DFT results

Within PBEsol+DMFT, Zr3TiCo4Ge4 (No. 6) (uniaxial [100] strain of +1.6%) is found to have a long-time d-shell moment in the paramagnet (maximum over sites) of 0.221 μ_B, a largest unscreened (instantaneous) d-shell local moment of 1.619 μ_B and a mass enhancement m*/m of 1.297.

Within PBEsol+DMFT, NaNi2Ga (No. 194) is found to have a long-time d-shell moment in the paramagnet (maximum over sites) of 0.116 μ_B, a largest unscreened (instantaneous) d-shell local moment of 0.970 μ_B and a mass enhancement m*/m of 1.487.